Computed values

When Tm2B5C (#26) is calculated with GGA-PBEsol (remark: 4f moments left out), the net spin moment is 0.00 μ_B/atom.
When Ta9Co8CuGa2Ge7 (I-4m2) is calculated with r²SCAN, the net spin moment is 0.00 μ_B/atom.
When SnIn3Cu2 (#115) is calculated with r²SCAN, the net spin moment is 0.00 μ_B/atom.
We ran r²SCAN on Sn3Ru12MgSc8 (#139) and found that its net spin moment is 0.00 μ_B/atom.
We ran r²SCANh on NbNaO2F2 (#4) and found that its net spin moment is 0.00 μ_B/atom.
We ran r²SCAN on Sn4Ac8O3 (#25) and found that its net spin moment is 0.00 μ_B/atom.
We ran r²SCAN on Ta2H3 (#167) and found that its net spin moment is 0.00 μ_B/atom.
We ran r²SCAN+rVV10 on skutterudite Ir2Sn3S3 and found that its net spin moment is 0.00 μ_B/atom.